Simulation summary

formula & symmetry & case & method & remark & result \\
\hline
Sr3Zn3Te2O12 & Ia-3d & - & hybrid DFT (HSE06) & - & calculated band gap 4.14 eV \\
monoclinic Au₄Zn & C2/m, No. 12 & - & DFT (r2SCAN) & - & bulk modulus B0 142 GPa \\
Ba2Ti3NbAs4O2 & Cmmm & - & DFT (r2SCAN) & - & net magnetic moment μ 0.00 μB/atom \\
trigonal Bi₂Mg₄O₉ & P3̄c1, No. 165 & - & DFT-PBEsol & - & net magnetic moment μ 0.00 μB/atom \\
orthorhombic LuNiSn(210) surface & Pnma, No. 62 & NSP calculation & DFT (r2SCAN) & - & workfunction 3.81 eV \\
Ti6Sn2O & P-3m1 & - & DFT (r2SCAN) & the magnetic order is undecided & net magnetic moment μ 0.00 μB/atom \\
Cu2AlTe3 & Cmc21 & - & DFT-PBEsol & - & bulk modulus B0 59 GPa \\
monoclinic Hf₂₃Ti₈MoO₆₄ & Cm, No. 8 & - & DFT (r2SCAN) & the magnetic order is undecided & max. atomic moment 1.20 Bohr magnetons; Js 0.02 T \\
monoclinic TmZrGa₄(100) surface & C2/m, No. 12 & - & DFT (r2SCAN) & - & surface energy σ 1.23 J/m^2 \\
rhombohedral RbBO₂ & R3̄c, No. 167 & - & DFT (r2SCAN) & - & shear modulus 12 GPa; E 33 GPa \\
monoclinic Mg₃Zn₁₂AlOF₃₁ & Cm, No. 8 & - & r²SCAN+rVV10 & - & E 106 GPa \\
orthorhombic Ni₁₁Fe₂O₁₄(001) surface & Pmma, No. 51 & - & DFT (r2SCAN) & - & surface energy σ 0.79 J/m^2 \\
trigonal LiGaS₂ & P3m1, No. 156 & - & DFT (r2SCAN) & - & net magnetic moment μ 0.00 μB/atom \\
Ni3OsAs4Se4 & P1 & - & OFR2 & - & heat of formation -0.32 eV per atom \\
orthorhombic K₂BeSiS₄ & Fddd, No. 70 & - & DFT (r2SCAN) & - & crystal density 2.07 g/cc; energy relative to competing phases 6 meV/atom; cohesive energy 4.03 eV per atom \\
B2 TiRu & - & dilute solid solution of antimony & DFT (r2SCAN) & - & dilute heat of solution of Sb -0.55 eV; solution energy of Sb referenced to its chemical potential at saturation 0.03 eV; volume change per Sb solute atom 4.0 Å^3; solute–vacancy binding energy of antimony 0.29 eV \\
monoclinic Gd₁₆Bi₂O₂₇ & C2/m, No. 12 & - & hybrid DFT (HSE06) & - & calculated band gap 3.87 eV \\
tetragonal HfSn₂O₄ & P4₂/mbc, No. 135 & - & DFT (r2SCAN) & - & crystal density 6.61 g/cc; energy relative to competing phases 74 meV/atom; cohesive energy 5.81 eV per atom \\
triclinic AuTi₁₅O₃₂ & P1̄, No. 2 & - & DFT (r2SCAN) & - & max. atomic moment 0.36 Bohr magnetons; Js 0.00 T; energy of the lowest non-ferromagnetic order relative to the ferromagnetic state -3 meV per magnetic atom \\
orthorhombic Zn₂InSbTe₂ & Imm2, No. 44 & - & r²SCAN+rVV10 & - & crystal density 5.68 g/cc; energy relative to competing phases 37 meV/atom; cohesive energy 2.69 eV per atom \\
TiFeB6 & Pmn21 & - & DFT (r2SCAN) & - & bulk modulus B0 265 GPa \\
trigonal Ho₂ScHfRe₆Ir₂ & P3m1, No. 156 & - & DFT (r2SCAN) & - & shear modulus 83 GPa; E 222 GPa \\
monoclinic Mg₁₁V₁₀O₂₁ & Cm, No. 8 & - & hybrid DFT (HSE06) & - & calculated band gap 2.88 eV \\
monoclinic SrNiO₃ & C2/m, No. 12 & - & r²SCAN+U & the magnetic order is undecided & net magnetic moment μ 0.00 μB/atom \\
tetragonal Na₂PtCuAl₄Ge₂ & I4/mmm, No. 139 & - & RPA on RPBE's orbitals, for r²SCAN's lowest face & - & E_surf (RPA) 0.31 J/m^2 \\
K4Na2LiAl3Ge2O12 & P1 & - & DFT (r2SCAN) & - & net magnetic moment μ 0.00 μB/atom \\
rhombohedral Zr₂AsTe₂ & R3̄m, No. 166 & - & DFT (r2SCAN) & - & shear modulus 22 GPa; E 53 GPa \\
tetragonal Ta₂FeNiGe₂ & I4̄2d, No. 122 & - & DFT (r2SCAN) & - & net magnetic moment μ 0.00 μB/atom \\
monoclinic FeB₂ & P2₁/m, No. 11 & - & DFT (r2SCAN) & - & shear modulus 250 GPa; E 597 GPa \\
orthorhombic La₂TiO₅ & Pnma, No. 62 & - & hybrid DFT (HSE06) & - & calculated band gap 5.20 eV \\
Hf9Mo4Ni & P63/mmc & interstitial O & DFT (r2SCAN) & - & Eb of one added O atom 5.77 eV; volume change on inserting one O atom 1.0 Å^3; total magnetic moment of the cell with one extra O atom relative to the pristine cell 0.00 Bohr magnetons \\
monoclinic CsV₄O₈ & Cm, No. 8 & - & DFT (r2SCAN) & - & net magnetic moment μ 0.38 μB/atom \\